First-principles data

| Crystal | Symmetry | System | Functional | Remark | Result |
|---|---|---|---|---|---|
| MgZnSe₂ | P4̄m2 | Ga_Mg center, an ordered alloy, in the growth that favours it most, with chemical potentials relative to the elements of 0 eV for Ga and -1.59 eV for Mg | r2SCAN+rVV10 with HSE06 band edges | not checked against measurements | formation energy E_f of the defect with charge +1 for a Fermi level at the top of the valence band -1.62 eV; formation energy E_f of the defect with charge -1 for a Fermi level at the top of the valence band 3.93 eV; formation energy for EF in the middle of the band gap -0.15 eV |
| clean InAs(111)B-2×2 | - | neutral Ga atom on In's site, 1.92 nm² cell | r2SCAN+rVV10 | this method missed its lab check | subsurface segregation energy from layer 6 to layer 2, negative if favored -0.15 eV; ΔE_seg (L6 → L4), <0 favourable 0.09 eV |
| Mn at the Σ9 (114)[1-10] symmetric tilt grain boundary in fcc Ir | - | 0.8 solute atoms per nm² | r2SCAN | this method missed its lab check; a lower structure may exist | E_seg at the most stable site (reference: most stable site in bulk Ir, negative = bound) -0.34 eV |
| gas-phase SiBr₄ + AlI₃ ligand-exchange product complex before dissociation into SiBr₃I and AlBrI₂ | - | singlet | ωB97X-D3(BJ) | - | r_Al–Br (bond formed during the reaction) 2.25 Å; MBO(Al–Br) for the bond formed during the reaction 1.17 |
| hydroxylated (101) face of α-cristobalite SiO₂ with 4.9 OH nm⁻² present as single silanols | - | band of the Si-O stretch of O bonded to Si and Y (the higher in wavenumber of 2 such; one mode per cell) at the reacting site before the step Y-O-H* + HfCl4 → Y-O-HfCl3* + HCl (earlier: YCp3 binds at O-H and loses Cp as CpH, then H2O replaces the grafted group's Cp with OH, releasing CpH (twice)), 1.6 nm² cell | r2SCAN+rVV10 | such values missed their lab check in r2SCAN+rVV10; one OH had gained or lost an atom beforehand, which the equation doesn't show; noisy force constants | wave number (harmonic) 1090 1/cm; harmonic wavenumber after deuteration (H → D) 1087 1/cm |
| polar orthorhombic hafnium oxide | Pca2₁ | F_O-Mg_Hf associate, charge 0, spin 1/2, on the O site with 3 Hf at a mean 2.10 Å, about C1 symmetry, nucleus: O with 1 Mg at 2.10 Å and 2 Hf at 2.24 to 2.27 Å, with the most spin | DD-PBE0 on HSE06 geometries | this charge is never the stable one; the electron may be partly the host's own | ¹⁷O Fermi contact term -44.0 MHz; electron–nuclear dipolar coupling constant T for ¹⁷O (A∥ = A_iso + 2T) -124 MHz; ¹⁷O quadrupole coupling constant -14.1 MHz; site spin magnetisation (Voronoi-cell integration) 0.828 electrons |
| (001) face of silicon (2×1 structure, rest of the surface covered with H) | - | band of the rock of GeH3 bonded to Ge (2 modes per cell) at the reacting site after the step Ge2H6(g) → Ge2H5* + H* (at the two atoms of one dimer (bare Ge and bare Ge)), 2.4 nm² cell | PBEsol | the product may have lower forms | intensity-weighted ⟨ν̃_harm⟩ 436 1/cm |
| clean, distorted cubic TaN(100) surface | - | surface Ta atom (bonded to 5 N, and to Cl of the adsorbate; 0.5 Å below the adsorbate-free surface's top heavy atom; one of 3 alike) beside reacted PCl3 (split into P (on N and Ta) and 3 × Cl (on Ta)), coverage 0.65 per nm² | r2SCAN ΔSCF on r2SCAN+rVV10 geometries | its lab check passed, but had no case like this; the thin slab distorts; the surface is metastable, as it has a lower form; the slab is probably too thin, so it may be 0.4 eV off; its calibration, in a metal, may not carry over; other products may be lower | BE(Ta 4f7/2) relative to the Fermi edge with single-line experimental calibration 24.14 eV |
| germanium | - | I_Ge center, charge +1, no free-carrier scattering, 1e20 defects/cm³ | HSE06 (partly with r2SCAN force constants) + T-matrix and Boltzmann transport | the same calculation in r2SCAN missed its lab check on dopants that give free carriers; rough, as its electronic state depends on the k-points; the force constants are rough | phonon thermal conductivity at 300 K with mean free paths limited to 20 nm by boundary scattering 6.12 W m-1 K-1; phonon thermal conductivity at 300 K with mean free paths limited to 100 nm by boundary scattering 10.3 W m-1 K-1; phonon thermal conductivity at 300 K with mean free paths limited to 1000 nm by boundary scattering 15.2 W m-1 K-1 |
| aluminum nitride | - | Na_Al center, charge -1, spin 1/2, about Cs symmetry, nucleus: Na with 4 N at 2.17 to 2.22 Å, part of the defect, 2.22 Å from the atom with the most spin | r2SCAN on HSE06 geometries | the isotropic part lacks core polarization | isotropic ²³Na HFCC -19.1 MHz; anisotropic HFCC b for Na-23 (A_parallel = a + 2b) 12.5 MHz |
| clean Ru(0001) surface | - | band of the skeletal bend at C bonded to O, two Ru and W (the 2nd highest in wavenumber of 3 such; one mode per cell) at the reacting site before the step W(CO)5* → W(CO)4* + CO* (earlier: W(CO)6 dissociates at its bond to CO), 1.0 nm² cell | r2SCAN+rVV10 | - | relative contribution of the named vibration to the band 30 % |
| monoclinic zirconia | - | Hf_Zr-Oᵢ associate, charge +2 | r2SCAN | - | Bader partial charge q on one oxygen atom lying 1.2 Å from the defect center -0.72 e; Bader partial charge q on one oxygen atom lying 1.5 Å from the defect center -0.16 e; Bader partial charge q on one oxygen atom lying 1.7 Å from the defect center -1.27 e; Bader partial charge q on one oxygen atom lying 2.2 Å from the defect center -1.35 e; q_Bader(O) averaged over 2 atoms 2.5 Å from the defect center -1.33 e; Bader partial charge q on one zirconium atom lying 2.6 Å from the defect center 2.68 e |
| rutile germanium dioxide | P4₂/mnm | Ga_Ge-Ga_Ge associate, in its lowest form at each charge | HSEsol | not checked against measurements | (0/-) CTL above the VBM 0.19 eV; ∂(ε(0/-1) − E_VBM)/∂P -4 meV/GPa; pressure derivative of the (0/-1) level depth below the conduction-band minimum 56 meV/GPa |
| clean amorphous Al₂O₃ surface | - | Ti atom (bonded to 4 Cl, and to 2 O of the surface) of intact adsorbed TiCl4, coverage 0.90 per nm² | r2SCAN ΔSCF on r2SCAN+rVV10 geometries | its lab check passed, but had no case like this; one small patch, and a learned potential made the glass; its calibration, in a metal, may not carry over; at best metastable, as a reacted form is lower; less sure, as electrons probably drifted into a level that the hole pulls down; less sure for a transition metal in a compound | Ti 2p3/2 binding energy (referenced to the vacuum level of the adsorbate-free surface, calibrated to one measured line) 464.15 eV |
| gas-phase proton-transfer ligand exchange between VOCl₃ and CH₃CH(CH₃)OH forming VO(CH₃CH(CH₃)O)Cl₂ + HCl | - | - | r2SCAN-D4//ωB97X-D3(BJ) | the same calculation in ωB97M-V missed its lab check on activation energies | 298 K activation enthalpy for the singlet channel measured from the separated-reactant asymptote 12.8 kJ/mol |
| interfacial As dangling bond backed by three Ga, with F added, in HfO₂/GaAs(110) | - | 0.9 Å into the GaAs from interface 1, the upper (110) face of GaAs against HfO2 | r2SCAN | one site in one model; the site was built around H, so may be tight; a lower structure may be missing; the passivant doesn't stay bonded at the defect; the defect moves or rebonds away from this site; not checked against measurements | energy change upon passivation, with atoms supplied by or released as F₂ molecules and the Fermi energy at the center of the GaAs bandgap (negative when exothermic) -4.23 eV; energy of passivation by HF with release of 1/2 H₂ (exothermic if negative), Fermi level at mid-gap of GaAs -1.42 eV |
| HZO | Pc | Ga_Hf-Si_Hf associate, polar orthorhombic phase, Hf and Zr in alternate (001) planes, charge 0, spin 1/2, about C1 symmetry, nucleus: Hf with 7 O at 2.10 to 2.27 Å, 3.61 Å from the atom with the most spin | PBEsol on HSE06 geometries | a lower, rearranged state exists; the isotropic part lacks core polarization | isotropic hyperfine coupling constant of ¹⁷⁷Hf -9.27 MHz; ¹⁷⁷Hf anisotropic hyperfine parameter b (A∥ = a + 2b) 0.32 MHz |
| exchange reaction GeH₂Cl₂(g) + BH₃(g) → GeH₃Cl(g) + BH₂Cl(g) | - | - | ωB97X-D3(BJ) | - | distance between the newly bonded Ge and H atoms in the first product 1.53 Å; Mayer bond index for the Ge-H bond formed in the first product 0.95; Hirshfeld partial charge on the Ge atom of the first product 0.33 e |
| amorphous InGaZnO₄ surface with 6.9 OH groups per nm² | - | band of the bend of OH bonded to Ga (mixed with the bend of OH bonded to two Zn; the higher in wavenumber of 2 such; one mode per cell) at the reacting site after the step O-H* + AlMe3 → O-AlMe2* + CH4, 1.2 nm² cell | rev-vdW-DF2 | such values missed their lab check in r2SCAN+rVV10; one small patch, and a learned potential made the glass; the product may have lower forms | wave number (harmonic) 956 1/cm |
| unmodified MgO (100) surface | - | ordered monolayer of the carboxylic acid C7H6O2 (R-COOH → RCOO* + H*, R = phenyl, H* on a surface anion), 4.55 molecules per nm², 2 per cell | rev-vdW-DF2 | this kind of calculation missed its lab check; such tilts were far too large | average angle between the molecular tails and the surface normal 11 degrees |
| isolated Pb atom on TiN(111) precovered with 1 ML of NH at the next-layer N positions | - | - | RPBE | the same calculation in r2SCAN+rVV10 missed its lab check on barriers; an idealized termination | activation energy for adatom hopping along the easiest direction 0.325 eV |
| Be_i in amorphous TaC | - | relaxed from the largest voids, mean over sites | RPBE on r2SCAN geometries | the same calculation in r2SCAN missed its lab check; a learned potential made the glass; the glass settled further at some sites; single hops understate the barrier to diffusion | min Em (single hop) 0.87 eV; dissolution energy at the saddle point of the lowest-barrier hop, relative to bulk Be 0.37 eV |
| near-interfacial As DB backed by one Al and two Ga in the Al₂O₃/GaAs(001) heterostructure (As-terminated substrate) | - | 1.0 Å into the GaAs from interface 2, the lower As-terminated (001) face of GaAs against Al2O3, total charge 0, reaction: As-H + H′2 → As-H′ + HH′ | HSE06 | one path at one site in one model; not checked against measurements | initial-state energy relative to the isolated neutral passivated site and gas-phase H₂ 0.40 eV; final-state energy relative to the isolated neutral passivated site and gas-phase H₂ 0.22 eV |
| rutile SnO2 | P42/mnm | Ca on Sn's site, charge +1, spin 3/2, about Cs symmetry, nucleus: Sn with 6 O at 1.99 to 2.15 Å, 2.15 Å from the atom with the most spin | PBEsol on HSE06 geometries | the ground state is unsure; not a gapped ground state in this method; the isotropic part lacks core polarization | isotropic ¹¹⁹Sn hyperfine coupling constant A_iso 62.0 MHz; ¹¹⁹Sn dipolar hyperfine coupling T (A∥ = a_iso + 2T) 1.31 MHz |
| the gas-phase dissociation NiF(iPr-amd)⁻ → Ni(iPr-amd)⁻ (rearranged) + F | - | iPr-amd: N,N'-diisopropylacetamidinato | ωB97M-V//ωB97X-D3(BJ) | not checked against measurements; spin-contaminated; lacks the spin-orbit correction | ΔE of dissociation at 0 K 5.74 eV |
| triniobium aluminide | Pm3̄n | rearranged defect that started as C on the Al site | LAK + defect scattering theory | not checked against measurements; the lattice has imaginary phonons in one or more functionals; may not be converged with the cell's size; a host atom left its site as it relaxed; probably only metastable against splitting into two defects | residual resistivity per atomic percent in the dilute limit 54.6 μΩ cm per at.% |
| 4H-silicon carbide | - | B_C-Mg_Si associate, on the quasi-cubic site of C and the quasi-cubic site of Si, net spin 1 μB at charge -2 and 0 μB at charge -3 | HSE06 + one-dimensional multiphonon theory | the pair isn't bound at some charges; such values missed their lab check badly, and real capture can be far faster | direct non-radiative multiphonon capture cross-section for electrons at 300 K, defect initially in charge state -2 3.2e-20 cm²; direct non-radiative multiphonon capture cross-section for electrons at 150 K, defect initially in charge state -2 2.8e-21 cm²; direct non-radiative multiphonon capture cross-section for electrons at 450 K, defect initially in charge state -2 1e-19 cm²; nonradiative electron capture coefficient at 300 K, direct multiphonon emission, for a center initially in charge state -2 6.3e-13 cm³/s; apparent activation energy for thermally activated electron capture, from σn(T) near 300 K, capture at charge -2 0.08 eV |
| an Al dangling bond (backed by three N) with Zn in place of the Al near the interface of Si3N4 on the polar faces of Al0.25Ga0.75N | - | 0.7 Å into the Al0.25Ga0.75N from interface 1, the metal face, (0001), of Al0.25Ga0.75N against Si3N4 | r2SCAN | one site in one model; not checked against measurements | passivation reaction energy (negative if exothermic) exchanging atoms with hcp Zn and fcc Al (Fermi level at mid-gap of Al0.25Ga0.75N) 1.84 eV |
| bare NiAl(110) | - | ordered monolayer of the phosphonic acid C6H2F5O3P (R-PO(OH)2 → RPO3H* + ½ H2, R = pentafluorophenyl), 3.46 molecules per nm², 2 per cell | rev-vdW-DF2 | - | mean count of surface attachment bonds 2 per molecule; average O(molecule)–Al(surface) bond distance 1.93 Å |
| hafnon (hafnium silicate) | - | Ptᵢ center | HSE06 | a lower state may be missing; a charge may not be stable; this method missed its lab check on levels | emission FWHM at 300 K for electron capture in charge state +1 0.83 eV |
| clean Mo(110) surface | - | C atom (in C2H6FSi; bonded to 3 H and Si) of reacted SiMe3F (split into C2H6FSi (on Mo) and CH3 (on Mo)), coverage 0.89 per nm² | PBEsol ΔSCF on r2SCAN+rVV10 geometries | its lab check passed, but had no case like this; other products may be lower | BE(C 1s) relative to the Fermi edge with single-line experimental calibration 284.34 eV |
| an O vacancy near the interface of HfO2 on GaN(0001) | - | 0.8 Å into the amorphous HfO2 from interface 1, the Ga face, (0001), of GaN against HfO2, total charge +2, reaction: H in the O vacancy + H on a nearby anion → the vacancy + H2 | HSE06 + transition-state theory with a kT/h prefactor | one path at one site in one model; may include a change elsewhere in the stack; not checked against measurements | log10 kr (s⁻¹, ZPE-corrected, T = 125 °C) 9.5; log10 kr (s⁻¹, ZPE-corrected, T = 400 °C) 11.1 |